- zinc metasilicate (ZnSiO3) (C2/m, no. 12): PBE+rVV10L (remark: doubtful: it includes the strain energy of another functional's geometry) energy of formation -2.11 eV per atom [observed: ZnSiO3 (phase not stated): formation enthalpy -1263 kJ/mol (298 K)]
- AlAg4Cu (Pm, no. 6): LDA density of states within about 0.4 eV of the Fermi level 0.305 states/eV per atom
- lutetium orthoniobate (LuNbO4) (I41/amd, no. 141), (110) slab, 5.0 Å slab: PBEsol mean distance to the nearest neighbour 1.903 Å, distance between the film's outermost nuclei 4.572 Å, shortest distance between two atoms 1.836 Å
- indium sesquitelluride (In2Te3) (R-3m, no. 166), atomically thin sheet, 3 layers thick: PBEsol+D3(BJ) work function 5.26 eV
- FeNi (R-3m, no. 166), (10-10) slab, 5.7 Å slab: PBEsol surface energy 2.70 J/m²
- ferroelectric lithium metatantalate (R3c, no. 161): PBE0@PBE calculated band gap 6.33 eV [observed: band gap 4.7 eV]
- ordered In0.75Al0.25N (Pm, no. 6), Ge_{Al}, sublattice concentration 1/4: r2SCAN lattice constant a 5.584 Å, lattice constant b 3.418 Å, lattice constant c 5.992 Å, mean distance from the doped site to its 4 nearest neighbours 1.924 Å, change in volume per atom 1.020 %
- FeMnGe2 (P21, no. 4), (001) slab, 14.1 Å slab: PBE mean distance to the nearest neighbour 2.406 Å, distance between the film's outermost nuclei 13.66 Å, shortest distance between two atoms 2.361 Å
- Ba2PtH6 (Cmce), (110) surface, 5.4 Å film: AM05 calculated smallest direct gap 2.248 eV
- MoWS2Te2, atomically thin sheet: r2SCAN lattice constant a 3.366 Å, lattice constant b 5.833 Å, mean distance to the nearest neighbour 2.518 Å, height between the outermost atoms 3.361 Å, mean distance from S to its 3 nearest neighbours 2.435 Å
- cadmium monoxide (CdO) (P42/mnm, no. 136), (001) slab, 3.6 Å slab: CHGNet 0.3.0 (machine-learned potential) surface energy 0.62 J/m² [observed: CdO (Fm-3m): mean surface energy 0.5 J/m² (rough surface enthalpy from heat of dissolution of powder, heat of solution calorimetry)]
- SnSi3CGe3 (Cm), (010) surface, 3.8 Å film: PBE electron affinity 4.18 eV